Calculated properties

| Formula | System | Method | Remark | Energy change on dissociation at 0 K [eV] |
|---|---|---|---|---|
| gas-phase bond cleavage in WCl$_3$(NH$_2$)⁻ yielding WCl$_2$(NH$_2$) + Cl⁻ | - | ωB97M-V//ωB97X-D3(BJ) | not checked against measurements | 2.19 |
| gas-phase fragmentation of GeHCl$_2$⁺ to H⁺ and neutral GeCl$_2$ | - | ωB97M-V//ωB97X-D3(BJ) | not checked against measurements | 6.52 |
| the gas-phase dissociation FeI3⁺ (rearranged) → FeI2⁺ + I | - | ωB97M-V//ωB97X-D3(BJ) | not checked against measurements; includes a large, rough spin-orbit shift; unsure, as CCSD(T) disagrees; a ground state's spin is unsure | 1.68 |
| the gas-phase dissociation CH2FI⁻ (in loosely held pieces) → CH2F⁻ + I | - | ωB97M-V//ωB97X-D3(BJ) | not checked against measurements | 2.97 |
| the gas-phase dissociation Ta(O)H2⁻ → Ta(O)H⁻ + H | - | ωB97M-V//ωB97X-D3(BJ) | not checked against measurements; a ground state's spin is unsure; spin-contaminated | 3.26 |
| the gas-phase dissociation SnCl2(NHMe2)⁻ → SnCl(NHMe2) + Cl⁻ | - | ωB97M-V//ωB97X-D3(BJ) | not checked against measurements | 1.35 |
| reaction ScI⁻(g) → Sc(g) + I⁻(g) | - | ωB97M-V//ωB97X-D3(BJ) | not checked against measurements | 1.30 |
| gas-phase bond cleavage in HO$_2$⁻ yielding OH + O⁻ | parent molecule: hydroperoxyl radical | ωB97M-V//ωB97X-D3(BJ) | not checked against measurements | 2.32 |
| anion dissociation (SnHCl$_3$⁻ → SnCl$_3$⁻ + H, gas phase) | - | ωB97M-V//ωB97X-D3(BJ) | not checked against measurements | 0.70 |
| gas-phase dissociation RuCp(SiH3)(CO)2⁻ → RuCp(CO)2 + SiH3⁻ | - | ωB97M-V//ωB97X-D3(BJ) | not checked against measurements | 1.94 |
| I loss from TeI$_3$⁺ to give TeI$_2$⁺ in the gas phase | - | ωB97M-V//ωB97X-D3(BJ) | not checked against measurements | 1.40 |
| anion dissociation (LaOF⁻ → LaO⁻ + F, gas phase) | - | ωB97M-V//ωB97X-D3(BJ) | not checked against measurements; the ion may have a lower form | 5.91 |